First-principles data

Task: estimate the r2SCAN+rVV10 result for I-42m Ag2BaGeS4(110) on R-3c Al2O3(0001).
Answer: work of separation 0.898 J m-2, shortest film–substrate distance 2.26 Å and dipole potential step across the interface 1.06 eV

Q: What does r2SCAN+rVV10 give for YSi2(10-10) [P6/mmm]/BAs(110) [F-43m] (remark: this method failed a lab check: work of separation)?
A: The work of separation is 1.29 J m-2.

Q: What does r2SCAN+rVV10 give for Fe2B(001) [I4/mcm]/HfZrO4(001) [P-1] [baddeleyite (001)] (remark: this method failed a lab check: work of separation)?
A: The work of separation is 2.06 J m-2.

Q: What does r2SCAN+rVV10 give for P63/mmc Nb2AlC(0001) on Pbcn CaNb2O6(010) (remark: this method failed a lab check: work of separation)?
A: The work of separation is 2.61 J m-2.

Task: estimate the r2SCAN+rVV10 result for CoSn(10-10) [P6/mmm]/NbN(100) [Fm-3m].
Answer: work of separation 2.06 J m-2, shortest film–substrate distance 1.87 Å and work function of the film minus that of the substrate 1.22 eV

Q: What does r2SCAN+rVV10 give for LaOS(110) [Cmce]/Ge4As2Te7(0001) [R-3m]?
A: The work of separation is 0.398 J m-2, the shortest film–substrate distance is 3.12 Å and the dipole potential step across the interface is -0.710 eV.

Task: estimate the r2SCAN+rVV10 result for Fm-3m CoSi2(111) on F-43m BAs(110) (remark: this method failed a lab check: work of separation).
Answer: work of separation 1.78 J m-2

Task: estimate the r2SCAN+rVV10 result for BaHfN2(001) [P4/nmm]/Pb2ZrTiO6(110) [I4mm] [perovskite (100)].
Answer: work of separation 3.00 J m-2, shortest film–substrate distance 2.04 Å and dipole potential step across the interface -2.69 eV